Calculated properties

Calculations on rhombohedral IrFe$_{3}$(0001) surface in R$\bar{3}$m, No. 166 (slab thickness = 3.4 Å) with DFT (LDA) yield a density of states within about 0.2 eV of the Fermi level of 1.372 states/eV per atom, a spin polarisation near the Fermi level of -19.52 % and a largest spin moment on one atom of 2.843 μB. With DFT-PBEsol, we obtain for TiW2NbO8 in Pmmm a density of states within about 0.4 eV of the Fermi level of 0.492 states/eV per atom. With optB88-vdW, we obtain for a neutral Te-on-Sn antisite (site 2 of 2) in SnPtS3Te in Cm (24-atom cell) a density of states within about 0.4 eV of the Fermi level of 0.157 states/eV per atom. Calculations on monoclinic SnZn$_{3}$Pd$_{4}$La$_{4}$ in Pm, No. 6 with r2SCAN+SOC (remark: doubtful: it includes the strain energy of another functional's geometry) yield an energy of formation of -0.8 eV per atom. Calculations on Lu substituting for Ti in L12 TiPt3 in Pm-3m (1 in 8) with optB88-vdW (remark: doubtful) yield a density of states within about 0.4 eV of the Fermi level of 0.568 states/eV per atom. With HISS, we obtain for trigonal Cr$_{2}$MnO$_{8}$ in P$\bar{3}$, No. 147 a hole mass (harmonic mean over directions) of 4.322 m_e and a largest spin moment on one atom of 2.711 μB. With mBEEF, we obtain for a neutral vacancy on the zirconium sublattice (8-fold site) in monoclinic Zr$_{3}$Ni$_{2}$Ge$_{4}$ in C2/m, No. 12 (27-atom supercell) a density of states within about 0.4 eV of the Fermi level of 0.489 states/eV per atom. Calculations on Ir4ZnSn7 in Fd-3m (far pair) with vdW-DF3-opt1 (remark: doubtful) yield a density of states within about 0.4 eV of the Fermi level of 0.526 states/eV per atom. With rev-vdW-DF2, we obtain for La substituting for Ta (site 1 of 2) in 1T'-TaTe2 in C2/m (1 in 9) a substitution energy of -1.0 eV. With BEEF-vdW, we obtain for the (001) surface of Ti5VRh6 in Immm (6.0 Å film) a density of states within about 0.2 eV of the Fermi level of 0.959 states/eV per atom. Calculations on Cu substituting for Ag (8-fold site) in SrAg4Zn in P-6m2 (1 in 24) with r2SCAN+rVV10 yield a density of states within about 0.4 eV of the Fermi level of 0.381 states/eV per atom. Calculations on tetragonal Nb$_{2}$TaTiN$_{4}$(110) surface in P4mm, No. 99 (slab thickness = 4.3 Å) with DFT-HSE06 yield a density of states within about 0.2 eV of the Fermi level of 0.395 states/eV per atom. With DFT-PBEsol, we obtain for orthorhombic Al$_{4}$Ga$_{2}$La(100) surface in Cmmm, No. 65 (slab thickness = 10.6 Å) a density of states within about 0.2 eV of the Fermi level of 0.457 states/eV per atom. Calculations on orthorhombic Pb$_{4}$Pd in Ccce, No. 68 with DFT-PBEsol yield a density of states within about 0.4 eV of the Fermi level of 0.449 states/eV per atom. Calculations on a neutral Ga vacancy in Mg6CuGa2 in P-62m (27-atom cell, from the pure elements) with DFT (LDA) (remark: doubtful) yield a defect formation energy of 0.9 eV. Calculations on substitutional antimony on the tellurium site (next to 1 Hg and 3 Zn) in monoclinic ZnHgSTe in P2, No. 3 (site fraction 1/6) with SOGGA (remark: doubtful: it includes the strain energy of another functional's geometry) yield a substitution energy of 1.2 eV. Calculations on tetragonal W$_{8}$Ge$_{2}$GaSi$_{13}$ in I4mm, No. 107 (near configuration) with rev-vdW-DF2 (remark: doubtful: it includes the strain energy of another functional's geometry) yield an interaction energy of the pair (negative for attraction) of 0.137 eV. Calculations on cubic InIrZrMg in F$\bar{4}$3m, No. 216 with MACE-MPA-0 (machine-learned potential) (remark: without LO-TO splitting) yield a top optical phonon of 290 cm⁻¹. With DFT-HSE06, we obtain for the (100) surface of MgLaCuGa2 in I-4m2 (4.3 Å film) a calculated band gap of 0.0 eV. With DFT-PBEsol, we obtain for rhombohedral CoFeMn$_{2}$(11$\bar{2}$0) surface in R3m, No. 160 (slab thickness = 3.6 Å) (remark: doubtful) a mean distance to the nearest neighbour of 2.330 Å, a distance between the film's outermost nuclei of 2.717 Å and a shortest distance between two atoms of 2.242 Å. Calculations on orthorhombic Bi$_{2}$Co$_{2}$TaSc(100) surface in Pmn2$_{1}$, No. 31 (slab thickness = 8.6 Å) with DFT-r2SCAN yield a surface energy of 1.5 J/m². Calculations on rhombohedral Au$_{4}$ScMg$_{2}$Sr in R$\bar{3}$m, No. 166 with DFT-r2SCAN yield a density of states within about 0.4 eV of the Fermi level of 0.522 states/eV per atom. With DFT-HSE06, we obtain for the (0001) surface of Ta2MoCo9 in P-3m1 (18.6 Å film) (remark: doubtful: it includes the strain energy of another functional's geometry) a surface energy of 3.0 J/m². Calculations on hexagonal Ga$_{4}$YbMg(11$\bar{2}$0) surface in P$\bar{6}$m2, No. 187 (slab thickness = 8.7 Å) with HSE12s yield a work function of 4.0 eV. Calculations on rhombohedral HgBeS$_{2}$(11$\bar{2}$0) surface in R3m, No. 160 (slab thickness = 9.3 Å) with DFT (LDA) yield an ionization potential of 5.9 eV. Calculations on tetragonal Al$_{2}$MgSe$_{4}$ in P$\bar{4}$2m, No. 111 with DFT-r2SCAN yield a lattice constant a of 5.464 Å and a lattice constant c of 5.933 Å. With r2SCAN+SOC, we obtain for orthorhombic Sc$_{3}$Se$_{2}$S(001) surface in Immm, No. 71 (slab thickness = 11.4 Å) a work function of 3.1 eV. Calculations on a neutral Au vacancy (site 3 of 3) in Sr2MgAu4Ge3 in P-4m2 (30-atom cell, from the pure elements) with DFT-HSE06 (remark: doubtful: it includes the strain energy of another functional's geometry) yield a defect formation energy of 1.4 eV. With rev-vdW-DF2, we obtain for BaBiSbO4 in C2/m a mean distance from Bi to its 4 nearest neighbours of 2.217 Å and a mean distance from Sb to its 4 nearest neighbours of 2.120 Å. Calculations on monoclinic VHfO$_{4}$ in P2/c, No. 13 with DFT-r2SCAN yield an energy of formation of -3.2 eV per atom. With DFT-PBEsol, we obtain for Ni2AlP in P21/c a lowest optical phonon at the zone centre (negative if imaginary) of 134.2 cm⁻¹. Calculations on a (100)-oriented film of SnHfSc (film thickness ca. 8 Å, Miller indices {110} in the underlying tetragonal lattice, Zr substitution at the outermost Sc positions) with DFT-r2SCAN yield a work function of 3.9 eV.